compound, space group, case, theory, remark, energy of formation [eV/atom], experiment
RbGeP, R3m, -, OFR2, -, -0.30, -
NiAs-type TiS, -, -, TPSS, -, -1.50, formation enthalpy -1.41 eV/atom (298 K)
Sc3InAl2N6, P-3m1, -, r2SCAN, -, -1.46, -
hexagonal Nb3W2C5, P-6m2, -, WC, doubtful: it includes the strain energy of another functional's geometry, -0.24, -
monoclinic Pt2RhSi, C2/m, -, LDA, doubtful: it includes the strain energy of another functional's geometry, -0.57, -
LiGaSSe, I212121, -, PBEsol, -, -0.97, -
LuBiO4, C2/c, -, BEEF-vdW, -, -2.04, -
rhombohedral AuKCl2, R-3m, -, HSE06, -, -1.21, -
orthorhombic AuIrWV, Pmmm, -, r2SCAN+rVV10, -, -0.04, -
rhombohedral GaPt2La, R-3m, -, BLYP+SOC, doubtful: it includes the strain energy of another functional's geometry, -0.98, -
tetragonal CuScHf, I4mm, -, PET-MAD-S 1.6 (machine-learned potential), -, -0.13, -
monoclinic Au3CuSb8, C2/m, -, PBEsol, -, -0.04, -
monoclinic BiScS2, C2/c, -, PBEsol, -, -1.29, -
orthorhombic Sn3Mn4Y2Si, Amm2, -, PBEsol, not the ground state, -0.27, -
A15 AuTi3, -, -, PBEsol, -, -0.41, -
orthorhombic VHfCN, Pmn21, -, PET-MAD-S 1.6 (machine-learned potential), -, -0.90, -
orthorhombic NbLaO4, Cmc21, -, LDA, -, -3.43, -
cubic NiRuHfSc, F-43m, -, r2SCAN, -, -0.60, -
rhombohedral Sn4PbSe5, R-3m, -, vdW-DF2, -, -0.51, -
VZr2Se6, P-31m, -, r2SCAN+D3(BJ), -, -1.28, -
orthorhombic Ag4PtPd3, C222, -, PBEsol, -, -0.02, -
h-BN, P63/mmc, started as P63/mmc, LDA, -, -1.51, "formation enthalpy -60.7 kcal/mol (hexagonal, 298 K, combustion calorimetry)"
monoclinic CdSbP, C2, -, optB88-vdW, doubtful: it includes the strain energy of another functional's geometry, 0.00, -
orthorhombic CdCa2O3, Immm, -, vdW-DF-cx, -, -2.64, -